formula  symmetry  case  functional  remark  γ_surf [J m⁻²]  lab value
(100) Pb5 S3 Se1 Te1 surface  Imm2  film thickness 8.5 Å  r²SCAN+rVV10+SOC  doubtful: it includes the strain energy of another functional's geometry  0.36  -
(110) Ir2 Mg1 Sc3 surface  P4/mmm  film thickness 6.6 Å  r²SCAN  -  1.46  -
(100) Ba1 N3 V1 surface  Cmcm  film thickness 4.2 Å  PBEsol  doubtful: the cells may differ in a second way, such as a distortion that only some of them made, so their differences needn't come from the stated change  1.28  -
Ti4FePd3  P4/mmm  (110) surface, 8.0 Å film  r²SCAN  -  1.95  -
(10-10) Al2 Fe3 Ge1 surface  P6_3/mmc  film thickness 4.2 Å  HSE06  doubtful: it includes the strain energy of another functional's geometry  1.49  -
Ti4InC2P  P-6m2  (11-20) surface, 6.2 Å film  HSE06  doubtful: it includes the strain energy of another functional's geometry  2.35  -
(110) As2 Si1 Sr1 surface  I-42d  film thickness 7.5 Å  PBEsol+D3(BJ)  doubtful: it includes the strain energy of another functional's geometry  0.90  -
(001) N1 O1 Sc2 surface  C2/c  film thickness 6.7 Å  HISS  doubtful: it includes the strain energy of another functional's geometry  1.40  -
Ni  Fm-3m  (111) surface, 18.0 Å film  LDA  doubtful: it includes the strain energy of another functional's geometry  2.50  Ni (Fm-3m): mean surface energy = 2.28 J/m² (solid-vapor surface)
Ba2CoN2  I4/mmm  (001) surface, 12.7 Å film  SevenNet-0 (machine-learned potential)  -  0.18  -
Co2Pt2Cu  Imm2  (110) surface, 4.3 Å film  PBEsol  -  1.92  -
ZnAl  P4/nmm  (100) surface, 12.7 Å film  LDA  doubtful: it includes the strain energy of another functional's geometry  1.08  -
Pb2SeTe  P2/m  (110) surface, 7.7 Å film  PET-OMAD-S (machine-learned potential)  -  0.42  -
(001) Cu5 Ni6 Ta1 surface  P2/m  film thickness 18.4 Å  HSEsol  doubtful: it includes the strain energy of another functional's geometry  1.81  -
RhAl3S6  R-3  (11-20) surface, 9.0 Å film  HSE06  -  0.67  -
(11-20) Co2 Ga4 Ir1 Ni1 surface  R-3m  film thickness 6.2 Å  HISS  doubtful: it includes the strain energy of another functional's geometry  1.32  -
(001) Al2 Au6 Cu1 surface  Fmmm  film thickness 12.4 Å  EAM (force field)  -  0.99  -
Au3GaSn  P21/m  (010) surface, 4.2 Å film  HSE12s+SOC  doubtful: it includes the strain energy of another functional's geometry  0.63  -
(100) Al1 Co1 Ge1 surface  P4/nmm  film thickness 11.7 Å  SOGGA  doubtful: it includes the strain energy of another functional's geometry  1.72  -
La3PSe2  C2/m  (010) surface, 19.1 Å film  r²SCAN+SOC  doubtful: it includes the strain energy of another functional's geometry  1.26  -
(11-20) Au1 C1 Mn2 surface  R-3m  film thickness 5.8 Å  r²SCAN  doubtful  1.83  -
(100) F3 In1 Tl1 surface  I4/mmm  film thickness 6.5 Å  r²SCAN  -  0.36  -
(001) Al2 Ba1 Pt1 surface  Cmcm  film thickness 7.3 Å  HSE06  doubtful: it includes the strain energy of another functional's geometry  1.01  -
(001) Cu2 In1 Sn1 surface  Pmmn  film thickness 21.3 Å  HSE06  doubtful: it includes the strain energy of another functional's geometry  0.83  -
(100) monoclinic HfO2 surface  -  film thickness 15.1 Å  r²SCAN  -  1.92  -
(001) orthorhombic perovskite YScO3 surface  -  film thickness 8.1 Å  HSE06  -  1.44  -
LaGaSe2  Cmcm  (001) surface, 8.4 Å film  PET-MAD-S 1.6 (machine-learned potential)  -  1.05  -
Mg2LaPd  Cmcm  (100) surface, 10.7 Å film  optB88-vdW  doubtful: it includes the strain energy of another functional's geometry  1.03  -
(010) Ca3 Sr4 Zn2 surface  C2/m  film thickness 4.2 Å  PBEsol  -  0.48  -
Co4NiCu  P3m1  (11-20) surface, 6.1 Å film  SOGGA  doubtful: it includes the strain energy of another functional's geometry  2.89  -
(110) As1 Bi1 In2 surface  I-42d  film thickness 9.2 Å  HSE06  doubtful: it includes the strain energy of another functional's geometry  0.38  -
(10-11) Se2 Y3 surface  R-3c  film thickness 14.2 Å  HSEsol  doubtful: it includes the strain energy of another functional's geometry  0.93  -